Calculated properties

Task: estimate the optB86b-vdW result for an antiparallel bilayer of SnSe2 sliding from AbC AcB to AbC BaC stacking (under a vertical pressure of 2 GPa, sites lettered from the bottom, anions in capitals) (remark: the same calculation in r2SCAN+rVV10 missed its lab check; sensitive to the choice of valence shells).
Answer: shear DW width (FK model) 2.17 nm

Q: What does optB86b-vdW give for a parallel-aligned BN homobilayer undergoing in-plane interlayer translation from Ab Bc to Ab Ca registry (at +2% biaxial strain, sites lettered from the bottom, anions in capitals) (remark: the same calculation in r2SCAN+rVV10 missed its lab check; sensitive to the choice of valence shells)?
A: The shear DW width (FK model) is 6.50 nm.